Simulation summary

Formula, System, Method, Remark, BDE at 0 K [eV]
gas-phase dissociation In(tBu)3 → In(tBu)2 + tBu, -, PBE0-D3(BJ)//ωB97X-D3(BJ), not checked against measurements, 1.89
gas-phase dissociation CH2SiMe3 → SiMe3 + CH2, parent molecule: trimethylsilylmethyl radical, PBE0-D3(BJ)//ωB97X-D3(BJ), not checked against measurements, 4.24
the gas-phase dissociation SeCl(OMe) → Se(OMe) + Cl, -, B2GP-PLYP-D3(BJ)//ωB97X-D3(BJ), not checked against measurements, 2.57
gas-phase dissociation GeHMeCl2 → GeMeCl2 + H, -, ωB97M-V//ωB97X-D3(BJ), not checked against measurements, 3.39
gas-phase dissociation La(vinyl)Cl2 → LaCl2 + C2H3, -, r²SCAN-D4//ωB97X-D3(BJ), not checked against measurements, 3.20
F atom loss from gaseous PFBr to form PBr, -, B2GP-PLYP-D3(BJ)//ωB97X-D3(BJ), not checked against measurements, 4.72
reaction SiF(g) → Si(g) + F(g), -, r²SCAN-D4//ωB97X-D3(BJ), not checked against measurements, 6.04
reaction GaCl(g) → Ga(g) + Cl(g), -, ωB97M-V//ωB97X-D3(BJ), not checked against measurements, 4.75